First-principles data

At the SCAN level, a neutral N interstitial in fcc Al (27 atoms/cell) (remark: doubtful: the k-mesh, or the interpolation on it, may be too coarse) shows a DOS within ~0.4 eV of EF of 0.363 states/eV per atom.